DFT results

Crystal & Space group & System & Theory & Remark & Result & experimental value \\
\hline
α-Ta2C & P-3m1 & - & PBEsol & - & elastic Debye temperature 433.2 K & - \\
Co2B (dicobalt boride) & P63/mmc & on the lattice of Pt2B & r2SCAN-L & - & net moment 0.83 μB/atom & unstrained Co2B (I4/mcm): saturation moment per atom = 0.507 μB (printed per 3d atom) \\
PdPtSi2 & P4mm & - & PET-OMat-S (machine-learned potential) & - & volume 14.7 Å³/atom & - \\
Zr2MnZn & P4/mmm & at 5 GPa & r²SCAN & - & volume 16.6 Å³/atom & - \\
Li3MoO3H3 & R3 & - & WC & - & theoretical band gap 2.83 eV & - \\
ordered InP0.5As0.5 & P-4m2 & - & r²SCAN & - & lowest optical phonon at the zone centre (negative if imaginary) 60.71 cm⁻¹ & - \\
ReFeGe & P63/mmc & on the lattice of MnFeGe & WC & - & density of states within about 0.2 eV of the Fermi level 1.265 states/eV per atom; spin polarisation near the Fermi level -7.60 %; largest spin moment on one atom 1.445 μB & - \\
C6H8N10O10 & P-1 & +1.6% biaxial strain in the (010) plane, other dimensions held & r2SCAN+D3(BJ) & - & theoretical smallest direct gap 2.687 eV & - \\
ZrTa3Pt2Ge4 & Cm & -1% uniaxial strain along [001] & PBEsol & - & density of states within about 0.2 eV of the Fermi level 0.384 states/eV per atom; energy relative to the unstrained cell 0.489 meV/atom; uniaxial stress, positive in tension -0.782 GPa & - \\
Hg5BeS3Se3 & P3m1 & - & MS1 & doubtful: it includes the strain energy of another functional's geometry & energy of formation -0.24 eV/atom & - \\
KBaTa2O6 & Fm-3m & - & r²SCAN & - & energy of formation -3.10 eV/atom & - \\
MgHg2ZnTe4 & Pmm2 & -2% uniaxial strain along [001] & r²SCAN & - & theoretical band gap 0.77 eV & - \\
θ-Al2O3 & C2/m & - & mBEEF & - & hole mass (harmonic mean over directions) 4.415 m_e & - \\
In3GaPAs3 & Cm & -1% biaxial strain in the (001) plane & GW (G₀W₀@r2SCAN) & - & theoretical smallest direct gap 0.660 eV & - \\
CsCrS2 & Immm & spins ferromagnetic & r²SCAN & - & energy of formation -1.12 eV/atom & - \\
C6H9GaF3NO & P21/c & - & vdW-DF-C09 & - & energy of formation -0.68 eV/atom & - \\
SrMg6Al2 & P4/mmm & +1.5% biaxial strain in the (001) plane, other dimensions held & rSCAN & - & energy relative to the unstrained cell 2.996 meV/atom; mean in-plane stress, positive in tension 1.258 GPa & - \\
Mg3MnO4 & Cmmm & - & PBEsol & not the ground state & net moment 0.62 μB/atom & - \\
Gd2Au2In & P4/mbm & - & PBEsol & - & volume 23.3 Å³/atom & - \\
InGa4PSb4 & I-4 & - & SCAN+rVV10 & - & theoretical band gap 0.26 eV & - \\
TaMo3Pt2Co2 & Fmm2 & - & HSE06 & - & theoretical band gap 0.00 eV & - \\
BaPbTa2S6 & P4/mmm & - & PBEsol & without LO-TO splitting & top optical phonon 446 cm-1 & - \\
C13H10N4Te5 & C2 & +1.5% biaxial strain in the (010) plane, other dimensions held & RS-DDH & - & theoretical band gap 2.56 eV & - \\
ZrPtSe4 & P2/m & - & vdW-DF-C09 & - & density of states within about 0.2 eV of the Fermi level 0.106 states/eV per atom & - \\
ordered Sc0.5Ga0.5N & P3m1 & at 6 GPa & PBEsol & - & lattice constant a 3.329 Å; lattice constant c 5.139 Å; density 4.804 g/cm³; mean distance to the nearest neighbour 1.962 Å; shortest distance from Ga to its first shell of neighbours 1.925 Å; longest distance from Ga to its first shell of neighbours 1.989 Å & - \\
Na2O (disodium oxide) & Fd-3m & - & HSE06 & - & lattice constant a 9.925 Å; density 0.842 g/cm³; mean distance to the nearest neighbour 2.149 Å; shortest distance from O to its first shell of neighbours 2.149 Å; longest distance from O to its first shell of neighbours 2.149 Å & Na2O (Fm-3m): density = 2.36 g/cm³ \\
BaB2PbO6 & R-3 & - & LDA & - & mean electron mass 0.86 m_e & - \\
Hf2CoMg & F-43m & - & PBEsol & - & density of states within about 0.2 eV of the Fermi level 1.063 states/eV per atom; mean Fermi velocity 1.757 10⁵ m/s; spin polarisation near the Fermi level 41.72 %; largest spin moment on one atom 0.518 μB & - \\
NaInAs & C2/m & - & MACE-MPA-0 (machine-learned potential) & - & bulk modulus 27 GPa & - \\
OF2 (oxygen difluoride) & Fm-3m & - & r2SCAN+D3(BJ) & - & mean distance to the nearest neighbour 2.109 Å; lattice constant a 4.870 Å; shortest distance from O to another atom 2.109 Å & - \\
CrGeAl2 & I4/mmm & at 20 GPa & PBEsol & - & volume 12.5 Å³/atom & - \\
K2Ge2Br4ICl & Pm & - & HSE06 & doubtful & mean electron mass 0.35 m_e & - \\